{"formula": "ordered ReS0.5Te1.5", "sg": "P-1, triclinic", "case": "atomically thin sheet, 2-layer-thick film", "xc": "mTASK", "ionization energy [eV]": 4.65}
{"formula": "InMnCsCl6", "sg": "P312, trigonal", "case": "(11-20) surface plane, t_film = 9.8 Å", "xc": "r²SCAN+rVV10", "ionization energy [eV]": 6.40}
{"formula": "RuMg2H6", "sg": "Fm-3m, cubic", "case": "(111) surface plane, t_film = 7.6 Å", "xc": "DFT (PBEsol)", "ionization energy [eV]": 5.29}
{"formula": "ZnCaP", "sg": "C2/m, monoclinic", "case": "(001) surface plane, t_film = 12.5 Å", "xc": "PBEsol+D3(BJ)", "ionization energy [eV]": 3.05}